Computed values

Formula & Space group & Functional & Relative energy ΔE vs. the lonsdaleite-type polymorph [meV/atom] \\
\hline
diamond cubic Si & Fd-3m & r²SCAN & -13.08 \\
Ge & P43212 & GGA-PBEsol & 85.11 \\